Simulation summary

formula	symmetry	case	method	result
MnSnF4	P-1	(001) surface, ending in Sn over 2 F, from the bulk band edges	r²SCAN+U	electron affinity 2.4 eV
C14H18O12S2Zn(021) slab	P-1, #2	O-terminated, with 3 H beneath	r²SCAN+rVV10	outer atoms move out from slab middle (O) -0.39 Å
C14H8AgN5	C2/c	(13-1) surface, ending in NH over H, H, NH and 2 H, from the bulk band edges	r²SCAN+rVV10	ionization energy 5.5 eV
ordered ZnSe0.5S0.5	P-4m2, #115	Se on the Zn site	r²SCAN with HSE06 band edges	transition level above valence band (+2/+1) 0.18 eV; transition level below conduction band (+2/+1) 2.58 eV; transition level above valence band (+1/0) 0.62 eV; transition level below conduction band (+1/0) 2.14 eV; transition level above valence band (0/-1) 2.01 eV; transition level below conduction band (0/-1) 0.75 eV